Computed values

one V atom on substrate-free monolayer 1H-MoS2 with one vacant Mo site by RPBE on r2SCAN+rVV10 geometries (remark: not checked against measurements; a trap on the path costs more to leave; leaving the opening costs more) → penetration barrier through the sheet from the landing site 0.00 eV
low-density a-InGaZnO4 (ρ = 4.75 g/cm³), Ga atom (bonded to 4 O; 3.99 Å from the defect) at an O vacancy (charge +2; the missing O was bonded to 3 In and 1 Ga; nearest metals In at 2.4 Å, In at 2.6 Å, Ga at 2.7 Å, In at 3.0 Å and Zn at 3.6 Å) by HSE06 on r2SCAN geometries (remark: such values missed their lab check; a learned potential made the glass; the structure isn't a minimum in HSE06; includes a lasting rearrangement of the glass) → ⁷¹Ga quadrupole coupling constant (C_Q) -26.5 MHz